| formula | symmetry | system | theory | remark | result |
|---|---|---|---|---|---|
| SnSi5C6 | P3m1 | P substituting for Si (site 5 of 5), 1 in 15 | DFT-PBEsol | doubtful | M_tot per cell 0.246 Bohr magnetons; maximum atom-resolved spin moment 0.012 Bohr magnetons |
| Pb6S5Se | No. 10 | - | LDA (VWN) | - | calculated largest E_g near the Fermi energy 0.263 eV; calculated HOMO-LUMO energy gap ΔE_HL 0.263 eV |
| ordered In0.5Ga0.25Al0.25Sb(010) surface | No. 8 | 9.1 Å thin film | DFT-r2SCAN | - | surface energy per unit area 0.49 J/m² |
| Cu3Au-type PdCu3(111) surface | - | 4.2 Å thin film | DFT-PBEsol | - | surface energy per unit area 1.70 J/m² |